{"compound": "Ag8Pb", "space_group": "I4/mmm", "method": "OFR2", "remark": "doubtful: it includes the strain energy of another functional's geometry", "E_f [eV atom⁻¹]": 0.04}